Simulation summary

r2SCAN+rVV10 predicts that iPrOH adsorbed on a free monolayer of WSe2 (coverage 0.66 per nm², intact) has a shortest nonbonded distance from adsorbate H to surface Se of 2.92 Å.